With r²SCAN+rVV10, we obtain for C₃H₁₅Cl₃MnNO₃P in P2₁, No. 4 a number of 3p electrons per chlorine atom in filled states of 5.7 and an occupied Cl 3p band centre relative to the VBM of -2.57 eV. With r2SCAN meta-GGA, we obtain for UHO in F4̄3m, No. 216 a number of 1s electrons per hydrogen atom in filled states of 1.1 and a centroid of the occupied H 1s PDOS (EF = 0) of -5.11 eV. Calculations on CsNiCl3 in P63/mmc with r²SCAN+U+rVV10 yield a number of 5p electrons per cesium atom in filled states of 6.0, an occupied Cs 5p band centre relative to the VBM of -6.07 eV, a number of 3d electrons per nickel atom in filled states of 8.3, an occupied Ni 3d band centre relative to the VBM of -2.89 eV, a number of 3p electrons per chlorine atom in filled states of 5.6 and an occupied Cl 3p band centre relative to the VBM of -1.60 eV. With r²SCAN+rVV10, we obtain for C4H10Cl2N6O4Zn in P21/c a number of 2p electrons per nitrogen atom in filled states of 4.1, an occupied N 2p band centre relative to the VBM of -5.16 eV, a number of 1s electrons per hydrogen atom in filled states of 0.5, an occupied H 1s band centre relative to the VBM of -7.41 eV, a number of 3p electrons per chlorine atom in filled states of 5.7 and an occupied Cl 3p band centre relative to the VBM of -0.86 eV. With r2SCAN meta-GGA, we obtain for intermetallic La₂CuGa₇ in P4mm, No. 99 a number of 5d electrons per lanthanum atom in filled states of 2.1, a centroid of the occupied La 5d PDOS (EF = 0) of -2.73 eV, a number of 4f electrons per lanthanum atom in filled states of 0.2, a centroid of the occupied La 4f PDOS (EF = 0) of -1.60 eV, a number of 3d electrons per copper atom in filled states of 9.7 and a centroid of the occupied Cu 3d PDOS (EF = 0) of -3.59 eV. Calculations on lanthanum palladium germanide (La₃Pd₂Ge₄) in C2/m, No. 12 with r2SCAN meta-GGA yield a number of 4s electrons per germanium atom in filled states of 1.3, a centroid of the occupied Ge 4s PDOS (EF = 0) of -8.47 eV, a number of 4p electrons per germanium atom in filled states of 2.9 and a centroid of the occupied Ge 4p PDOS (EF = 0) of -2.43 eV. With r2SCAN meta-GGA, we obtain for cesium copper selenide (CsCu₅Se₃) in Pmma, No. 51 a number of 5p electrons per cesium atom in filled states of 6.0, an occupied Cs 5p band centre relative to the VBM of -9.59 eV, a number of 3d electrons per copper atom in filled states of 9.8, an occupied Cu 3d band centre relative to the VBM of -2.79 eV, a number of 4p electrons per selenium atom in filled states of 4.9 and an occupied Se 4p band centre relative to the VBM of -3.91 eV. With r2SCAN meta-GGA, we obtain for lanthanum rhodium telluride (La₃Rh₃Te₄) in I4̄3d, No. 220 a number of 5s electrons per tellurium atom in filled states of 1.7, a centroid of the occupied Te 5s PDOS (EF = 0) of -11.59 eV, a number of 5p electrons per tellurium atom in filled states of 4.3 and a centroid of the occupied Te 5p PDOS (EF = 0) of -3.41 eV. Calculations on Sr3Pd2Zn2P4 in P-3m1 with r2SCAN meta-GGA yield a number of 4d electrons per palladium atom in filled states of 9.4, a centroid of the occupied Pd 4d PDOS (EF = 0) of -3.08 eV, a number of 3d electrons per zinc atom in filled states of 10, a centroid of the occupied Zn 3d PDOS (EF = 0) of -7.04 eV, a number of 3p electrons per phosphorus atom in filled states of 4.5 and a centroid of the occupied P 3p PDOS (EF = 0) of -2.56 eV. With r2SCAN meta-GGA, we obtain for cesium thallium fluoride (Cs₂TlF₆) in Fm3̄m, No. 225 a number of 5p electrons per cesium atom in filled states of 5.9, a centroid of the occupied Cs 5p PDOS (EF = 0) of -4.64 eV, a number of 6s electrons per thallium atom in filled states of 0.6, a centroid of the occupied Tl 6s PDOS (EF = 0) of -4.91 eV, a number of 6p electrons per thallium atom in filled states of 0.5 and a centroid of the occupied Tl 6p PDOS (EF = 0) of -2.95 eV. Calculations on rubidium thallium tungsten bromide (RbTlWBr₆) in P3̄1c, No. 163 with r²SCAN+U+rVV10 yield a number of 4p electrons per bromine atom in filled states of 5.4 and an occupied Br 4p band centre relative to the VBM of -2.24 eV. Calculations on C₁₂H₁₈Cl₄N₄Zn in P1̄, No. 2 with r²SCAN+rVV10 yield a number of 2p electrons per carbon atom in filled states of 2.8, an occupied C 2p band centre relative to the VBM of -5.11 eV, a number of 3p electrons per chlorine atom in filled states of 5.7 and an occupied Cl 3p band centre relative to the VBM of -1.68 eV. With r²SCAN+rVV10, we obtain for PtC₁₀N₂H₈Cl₄ in P1̄, No. 2 a number of 2p electrons per nitrogen atom in filled states of 3.5, an occupied N 2p band centre relative to the VBM of -6.10 eV, a number of 1s electrons per hydrogen atom in filled states of 0.7, an occupied H 1s band centre relative to the VBM of -6.58 eV, a number of 5d electrons per platinum atom in filled states of 8.5 and an occupied Pt 5d band centre relative to the VBM of -1.68 eV. Calculations on Rb₂As₂P in Fmmm, No. 69 with r²SCAN+rVV10 yield a number of 4p electrons per rubidium atom in filled states of 6.0, an occupied Rb 4p band centre relative to the VBM of -11.99 eV, a number of 4s electrons per arsenic atom in filled states of 1.7, an occupied As 4s band centre relative to the VBM of -10.83 eV, a number of 4p electrons per arsenic atom in filled states of 3.7 and an occupied As 4p band centre relative to the VBM of -2.98 eV. Calculations on Na₂Mn(NH₂)₄ in P2₁/c, No. 14 with r2SCAN meta-GGA yield a number of 3d electrons per manganese atom in filled states of 5.2, an occupied Mn 3d band centre relative to the VBM of -1.90 eV, a number of 2p electrons per nitrogen atom in filled states of 4.5, an occupied N 2p band centre relative to the VBM of -4.25 eV, a number of 1s electrons per hydrogen atom in filled states of 0.4 and an occupied H 1s band centre relative to the VBM of -7.01 eV. Calculations on La2Co3Si in R-3m with r2SCAN meta-GGA yield a number of 5d electrons per lanthanum atom in filled states of 2.5, a centroid of the occupied La 5d PDOS (EF = 0) of -2.66 eV, a number of 4f electrons per lanthanum atom in filled states of 0.3, a centroid of the occupied La 4f PDOS (EF = 0) of -1.60 eV, a number of 3d electrons per cobalt atom in filled states of 7.9 and a centroid of the occupied Co 3d PDOS (EF = 0) of -1.66 eV. Calculations on Ra2YbPuO6 in Fm-3m with r²SCAN+U yield a number of 5f electrons per plutonium atom in filled states of 4.6, an occupied Pu 5f band centre relative to the VBM of -1.77 eV, a number of 2p electrons per oxygen atom in filled states of 4.9 and an occupied O 2p band centre relative to the VBM of -2.22 eV. Calculations on Th2Tl in I4/mcm with r2SCAN meta-GGA yield a number of 6p electrons per thallium atom in filled states of 2.0 and a centroid of the occupied Tl 6p PDOS (EF = 0) of -1.71 eV. Calculations on Ga₂₇As₂₆N in F4̄3m, No. 216 with r2SCAN meta-GGA yield a number of 4s electrons per gallium atom in filled states of 1.0, an occupied Ga 4s band centre relative to the VBM of -7.02 eV, a number of 4p electrons per gallium atom in filled states of 1.7, an occupied Ga 4p band centre relative to the VBM of -4.18 eV, a number of 4s electrons per arsenic atom in filled states of 1.4 and an occupied As 4s band centre relative to the VBM of -11.01 eV. Calculations on Rb2KCoF6 in C2/m with r²SCAN+U yield a number of 2p electrons per fluorine atom in filled states of 5.7 and an occupied F 2p band centre relative to the VBM of -1.82 eV. With r²SCAN+rVV10, we obtain for TlBiPo₂ in R3̄m, No. 166 a number of 6s electrons per thallium atom in filled states of 1.9, an occupied Tl 6s band centre relative to the VBM of -5.41 eV, a number of 6p electrons per thallium atom in filled states of 1.2, a number of 6s electrons per bismuth atom in filled states of 2.0, an occupied Bi 6s band centre relative to the VBM of -10.86 eV and a number of 6p electrons per bismuth atom in filled states of 2.7. With r²SCAN+rVV10, we obtain for Y6PtTe3S2 in C2/m a number of 4d electrons per yttrium atom in filled states of 2.1, a centroid of the occupied Y 4d PDOS (EF = 0) of -3.15 eV, a number of 5d electrons per platinum atom in filled states of 8.8, a centroid of the occupied Pt 5d PDOS (EF = 0) of -3.84 eV, a number of 5s electrons per tellurium atom in filled states of 1.6 and a centroid of the occupied Te 5s PDOS (EF = 0) of -12.48 eV. With r²SCAN+U+rVV10, we obtain for CuAs₂F₈ in C2/m, No. 12 a number of 3d electrons per copper atom in filled states of 9.1, an occupied Cu 3d band centre relative to the VBM of -2.83 eV, a number of 4s electrons per arsenic atom in filled states of 1.6, an occupied As 4s band centre relative to the VBM of -6.19 eV, a number of 4p electrons per arsenic atom in filled states of 1.3 and an occupied As 4p band centre relative to the VBM of -4.08 eV. With r²SCAN+U, we obtain for cesium barium titanium fluoride (CsBa₂Ti₂F₁₁) in I4̄m2, No. 119 a number of 5p electrons per cesium atom in filled states of 6.0, an occupied Cs 5p band centre relative to the VBM of -8.44 eV, a number of 5p electrons per barium atom in filled states of 6.0, an occupied Ba 5p band centre relative to the VBM of -12.98 eV, a number of 3d electrons per titanium atom in filled states of 2.0 and an occupied Ti 3d band centre relative to the VBM of -3.74 eV.